formula	functional	net change in energy since the start [eV]
Si: silicon with 2 C, 1 Ge and 1 H added, and 1 Si removed, in charge state −1, structure 1acbba	PBEsol	-0.02